DFT results

## monoclinic ScTl4Cl7 (C2/m, #12)
r2SCAN+rVV10 results
average volume of thallium atoms by Bader partitioning: 31.0 Å3
average volume of scandium atoms by Bader partitioning: 9.6 Å3
average volume of chlorine atoms by Bader partitioning: 31.2 Å3

## monoclinic IrNi2Ca2 (C2/c, #15)
r²SCAN results
Ni NQCC (absolute value): 13.2 MHz
highest pure quadrupole resonance frequency of nickel: 6.62 MHz